r2SCAN+rVV10 gives the reaction Si-CH3 + NH3 → Si-NH2 + CH4 of one molecule with one Si-CH3 bond in organosilicate glass (SiCOH) with two methyl groups to three Si (modelled as Si27C18O45H54) (at one 1.83 Å bond picked for a low product, with the attacked Si bonded to 3 O and 1 C, and the leaving C to 3 H and 1 Si at angles of 110°, 111° and 113° to the bond, before the molecule comes) (remark: the glass is a bond-switching model) a Bader charge on Si at the site of attack of 3.15 e and a Bader charge on the leaving C atom of -0.80 e.